DFT results

Within optB88-vdW//rev-vdW-DF2, cleavage of chlorine from surface-bound SiClOH, with SiOH and Cl both staying adsorbed, on tetragonal MoSi2(112) terminated by silicon (remark: the same calculation in rev-vdW-DF2 missed its lab check) is found to have an activation barrier relative to the adsorbed reactant of 0.38 eV.
The reaction [C6H4N3]* + Ru(EtCp)2 → EtCp* + [C6H4N3]Ru(EtCp)* (Ru(EtCp)2 = bis(ethylcyclopentadienyl)ruthenium) at a full inhibitor layer of benzotriazole (bound by benzotriazole → C6H4N3* + ½ H2; 5.0 per nm²) on TiN(100) (clean surface) (1.78 nm² cell) was studied in r²SCAN+rVV10 (remark: not checked against measurements; a surface atom is drawn up, over an unknown barrier; from a constrained structure, not a true saddle; its electronic state is in doubt), where its transition-state level, with the zero of energy at the separated reactants equals 12.15 eV and its activation energy from the adsorbed state equals 12.83 eV.
Interstitial W in ceria (CeO2) (Fm-3m) was studied in r²SCAN, where its QTAIM charge of the W atom with the defect in the +6 charge state equals 2.97 e, its QTAIM charge of the W atom with the defect in the +4 charge state equals 2.44 e, its QTAIM charge of the W atom with the defect in the +3 charge state equals 2.22 e and its QTAIM charge of the W atom with the defect in the +2 charge state equals 1.99 e.
Sc2RuSi2 (C2/m) (r2SCAN structure, axes b < c < a) was studied in r²SCAN + Boltzmann transport with a constant mean free path (remark: not checked against measurements), where its transverse orbital magnetoresistance ratio averaged over three axes for field times mean free path of 100 T nm equals 1.6 %, its transverse orbital magnetoresistance ratio averaged over three axes for field times mean free path of 1000 T nm equals 52 %, its orbital magnetoresistance with field parallel to current (average of three axes, B times mean free path = 100 T nm) equals 0.81 % and its orbital magnetoresistance with field parallel to current (average of three axes, B times mean free path = 1000 T nm) equals 20 %.
the reaction SiN(CH3)2* + H* → HN(CH3)2* + Si* on Ru/Si-terminated CsCl-type RuSi(110) was studied in harmonic transition-state theory on rev-vdW-DF2 (remark: this method missed its lab check on barriers; the saddle is only one stage's, and another may be higher; DFT didn't follow the whole path), where its base-10 logarithm of the per-site forward rate constant in s⁻¹ at 200 °C and unit coverages equals -5.3, its base-10 logarithm of the per-site forward rate constant in s⁻¹ at 300 °C and unit coverages equals -2.2, its base-10 logarithm of the per-site forward rate constant in s⁻¹ at 400 °C and unit coverages equals -0.1 and its 300 °C reverse rate constant per site at unit coverages, log10(k/s⁻¹) equals 4.3.
Arsenic substituting for oxygen in zircon-type HfSiO4 was studied in r²SCAN with HSE06 band edges (remark: an unsure finite-size correction; a charge may not be stable; the host's gap may be too narrow; this method missed its lab check), where its transition level ε(3+/2+) measured from the VBM equals 2.72 eV and its transition level ε(3+/2+) measured down from the CBM equals 4.52 eV.
Within rev-vdW-DF2, CH3CH(CH2)NC(CH2)NC(CH3)CH3(ads) on NiSi(111) with Ni/Si termination (remark: the surface itself rearranges) is found to have a net QTAIM charge on the adsorbate of -2.46 e, a work function shift on adsorption at 1 adsorbate per 1.54 nm² of -0.76 eV and a highest harmonic vibrational frequency of the adsorbate of 3119 1/cm.
A Zn atom (bonded to 4 O; 3.44 Å from the defect) at an O vacancy holding two H (charge 0; as two H on metals; the missing O was bonded to 2 Ga and 2 Zn; nearest metals Ga at 1.9 Å, Zn at 2.3 Å, Zn at 2.7 Å, Zn at 3.0 Å and Ga at 3.0 Å) in amorphous Ga-Zn-O with Ga:Zn = 1:1 was studied in r²SCAN (remark: such values missed their lab check; a learned potential made the glass), where its ⁶⁷Zn quadrupolar coupling constant C_Q equals -17.0 MHz and its quadrupole asymmetry parameter η equals 0.71.
Within HISS, tungsten at an interstitial site in 4H-SiC (net spin 1 μB at charge +1 and 0 μB at charge 0) is found to have a mass-weighted atomic displacement between the relaxed +1 and 0 charge states of 1.52 amu^½ Å and a maximum displacement of any atom between the q = +1 and q = 0 geometries of 0.10 Å.
Within GGA-PBEsol, Hf0.75Zr0.25O2 in the polar orthorhombic phase (space group Pca2_1, No. 29) with uncompensated V_O on 1.56% of O sites (stress-free, one quasi-random Hf24Zr8O63 cell) (remark: not checked against measurements) is found to have a mean strain-clamped static permittivity, electronic plus ionic of 23.3, a tr(ε∞)/3 of 5.45, a long-axis (a) static dielectric constant, strain-clamped of 20.7, an ε22^S (static) of 25.6 and a static dielectric constant parallel to the polarization axis c at constant strain of 23.5.
A pair made of carbon substituting for nitrogen and germanium substituting for silicon in beta-Si3N4 (charge +1, on the N site with 3 Si at 1.73 Å, atom: C with 1 N at 1.69 Å, 2 Si at 1.89 to 1.90 Å and 1 Ge at 1.95 Å, part of the defect) was studied in r²SCAN, where its ground-state q_Bader(C) equals -1.50 e.
Chromium at an interstitial site in β-Ga2O3 was studied in r²SCAN with HSE06 band edges (remark: a lower state may be missing; less sure for a partly filled d or f shell; the host's gap may be too narrow), where its transition level ε(+/0) measured from the VBM equals 3.77 eV and its transition level ε(+/0) measured down from the CBM equals 0.42 eV.
Within HSE06-D3(BJ)//r²SCAN+rVV10, the reaction O-H* + MoOCl4 → O-MoOCl3* + HCl at a full inhibitor layer of acetylacetone (enol) (bound by Hacac + OH* → C5H7O2* + H2O; 3.6 per nm²), less one molecule per cell, on amorphous Al2O3 with 7.2 OH/nm² (1.11 nm² cell) (remark: not checked against measurements; from a constrained structure, not a true saddle; its electronic state is in doubt; one patch of a glass that a learned potential made; the slab has a lower form) is found to have an activation energy from the adsorbed state of 0.09 eV.
Within r²SCAN+rVV10, the ligand transfer F* + Hacac → acac* + HF, which hands acac to a top Zr atom (originally bonded to 6 F) on ZrF4(100) in the β phase (1.54 nm² cell) is found to have a Bader charge on the reacting Zr atom in the transition state of 2.89 e, a Bader charge on the reacting F atom in the transition state of -0.72 e and a Bader charge on the reacting H atom in the transition state of 0.69 e.
Within RPBE//rev-vdW-DF2, the reaction AlH(CH3)2I* → AlH(CH3)2* + I* on Al-terminated γ-TiAl(110) (remark: this method puts whole depositions too far uphill; an adsorbate has partly split) is found to have a reaction energy for separately adsorbed reactants and products of -0.30 eV.
gaseous MgCl(OiPr)⁻ (doublet, anion of: chloro(isopropoxo)magnesium) was studied in ωB97X-D3(BJ), where its r(Mg-Cl) equals 2.325 Å, its r(Mg-O) equals 1.868 Å and its bond angle ∠(Cl–Mg–O) equals 117 degrees.